Simulation summary

LDA run on NbVO₅(100) surface in P4/nmm, 16.9 Å film (remark: doubtful: it includes the strain energy of another functional's geometry) finished: surface energy = 0.88 J/m²
PET-OMat-S+D3(BJ) (machine-learned potential) run on InGa₃Se₃S in Pm (remark: without LO-TO splitting) finished: highest Γ-point phonon frequency = 310 1/cm
PBEsol run on Hf₂FeIn(110) surface in P4/mmm, 10.7 Å film finished: E_vac − EF = 4.19 eV
optB88-vdW run on La₂GeS₅(100) surface in Pbam, 7.7 Å film finished: CBM depth below vacuum = 5.57 eV
HSE12 run on L12 Fe₃Ga in Pm3̄m, gold atom occupying an iron lattice site (AuFe), 1 in 24 (remark: doubtful: the cells may differ in a second way, such as a distortion that only some of them made, so their differences needn't come from the stated change) finished: N(E) within ~0.4 eV of EF = 0.299 states/eV per atom, spin polarization near EF = -20.79 %, M_tot per cell = 68.09 μ_B, largest on-site spin moment = 3.276 μ_B
r2SCAN-L run on Heusler ScPd₂Pb finished: theoretical energy gap = 0.00 eV
r2SCAN run on BaSr₂FeO₅, (010) slab, about 12 Å thick (on the ordered crystal's own axes), with S for the outermost O finished: magnetic moment per atom = 0.55 μB per atom
LDA run on γ-Ba₄Ta₂O₉ in P6₃/m, bismuth atom occupying a barium lattice site (BiBa) (site 3 of 3), 1 in 8 finished: M_tot per cell = 1 μ_B, largest on-site spin moment = 0.282 μ_B
r2SCAN+SOC run on L12 TaRh₃, ruthenium atom occupying a tantalum lattice site (RuTa), 1 in 8 finished: N(E) within ~0.4 eV of EF = 0.721 states/eV per atom
r2SCAN run on BaScAuS₃(010) surface in P2₁/m, 7.8 Å film finished: ionization potential = 5.51 eV
r2SCAN run on MgLa₂Co₂(010) surface in Immm, 8.6 Å film finished: average nearest-neighbour interatomic distance = 2.531 Å, slab thickness between the outermost nuclei = 7.084 Å, minimum nearest-neighbour distance = 2.157 Å
r2SCAN run on GaAl₃Sb₂As₂ in Amm2 finished: ΔHf = -0.38 eV atom⁻¹